{"compound": "Mn3Zn2", "space_group": "I4/mmm", "method": "DFT-r2SCAN", "calculated density [g/cm^3]": 6.86, "decomposition energy (negative if stable) [meV per atom]": 6, "E_coh [eV atom⁻¹]": 2.62, "density of states at the Fermi level [per eV per atom]": 0.58}
{"compound": "ZrTi2N", "space_group": "Cmmm", "method": "DFT-r2SCAN", "calculated density [g/cm^3]": 5.51, "E_coh [eV atom⁻¹]": 6.07, "density of states at the Fermi level [per eV per atom]": 0.37}
{"compound": "ScAgSn", "space_group": "Pnma", "method": "DFT-r2SCAN", "calculated density [g/cm^3]": 7.02, "decomposition energy (negative if stable) [meV per atom]": 20, "E_coh [eV atom⁻¹]": 3.87, "density of states at the Fermi level [per eV per atom]": 0.15}
{"compound": "Cs2PbMnCl6", "space_group": "Fm-3m", "method": "r2SCAN+U", "calculated density [g/cm^3]": 3.94}